Sr2Zn2HgAl (P-6m2) | PET-MAD-S 1.6 (machine-learned potential) (remark: doubtful: the cell and its end members may not have kept one structure) | ΔH_mix relative to Sr2Zn3Al (P-6m2) and Sr2Hg3Al (P-6m2): -2.319 meV per atom